Computed values

r2SCAN+U predicts that LiCr(SeO<sub>3</sub>)<sub>2</sub> (space group P3, No. 143) has a magnetization M of 0.00 μB per atom.
DFT-r2SCAN gives the (103) surface of Sn2Ge (space group P42/ncm) a γ<sub>surf</sub> of 0.74 J m-2.
Boltzmann equation in r2SCAN+U predicts that Rb<sub>3</sub>MoO<sub>4</sub> (space group P2<sub>1</sub>/c, No. 14) (temperature: 300) has an average frequency-normalised phonon broadening at 300 K from r2SCAN+U Boltzmann transport calculations of 11.9 %.
Boltzmann equation in r2SCAN predicts that ordered Mg<sub>0.75</sub>Zn<sub>0.25</sub>O (space group Pm-3m, No. 221) (temperature: 300) has an average κ<sub>L</sub> (r2SCAN, 300 K) of 23.0 W/(m K), a worst-direction phonon thermal conductivity k<sub>ph</sub> at 300 K (Boltzmann transport, r2SCAN) of 23.03 W/(m K), a ratio of maximum to minimum directional lattice thermal conductivity at 300 K from the Boltzmann transport equation with the r2SCAN functional of 1.00, a r2SCAN BTE mode-averaged phonon linewidth normalized by frequency at 300 K of 1.52 % and a wave-like tunneling fraction of the lattice thermal conductivity at 300 K from the Boltzmann transport equation with r2SCAN of 2.72 %.